Computed values

[DFT-PBEsol] intermetallic AuPt (No. 123): crystal density = 20.41 g/cm^3, mean nearest-neighbor separation = 2.799 angstrom, a = 2.799 angstrom, cell parameter along the c axis = 4.071 angstrom, Pt-site bond length averaged over the 12 nearest neighbours = 2.826 angstrom
[DFT-PBE] FeCoAgPb (F-43m): crystal density = 10.67 g/cm^3, mean nearest-neighbor separation = 2.791 angstrom, a = 6.445 angstrom, Ag-site bond length averaged over the 8 nearest neighbours = 2.791 angstrom